Formula; Symmetry; Case; Theory; Remark; Result
bilayer of α-In2Se3 (fourfold side down) in AbBcA BcCaB stacking; -; site order: bottom to top, uppercase = anion; DFT-LDA; "not checked against measurements; rough, as the gap is nearly or fully closed; a layer's own planes slip at some shifts, so it may keep its form only by symmetry"; "vertical distance between the nearest atomic planes of adjacent layers 2.758 Å; potential step (top vacuum minus bottom vacuum) -2088.3 mV; interlayer shear frequency ωS in the rigid-layer model 15.4 cm-1; rigid-layer breathing mode frequency 22.0 cm-1"
β-Ga2O3; C2/m; Ca on Ga's site next to interstitial H, charge 0, at a 6-fold site of Ga, C1 symmetry, local vibrational mode: the 3rd highest of 3, a bend or wag of H across its bond to O; r2SCAN meta-GGA; -; "proportion of the vibrational mode's kinetic energy localised on the hydrogen of the defect 0.91; normalized kinetic energy distribution (KED) weight in the mode for a neighboring O atom 1.00 Å away from the defect's H 0.05"